(1-ethyl-1,4-cyclohexadiene)(ethylbenzene)ruthenium adsorbed on amorphous SiO2 with 4.1 OH per nm² (1.45 nm² cell) was studied in HSE06-D3(BJ)//r2SCAN+rVV10 (remark: not checked against measurements; one patch of a glass that a learned potential made; the reference surface relaxed to a lower form; the slab has a lower form), where its molecular adsorption energy (negative if bound) equals -1.35 eV.